Simulation summary

Calculations on PbCdSnTe₃ (Cm) (ε = +4.5% along [100], all other strain components zero) with GGA-PBE yield an energy relative to the unstrained cell of 5.569 meV/atom and a uniaxial stress, positive in tension of 1.022 GPa.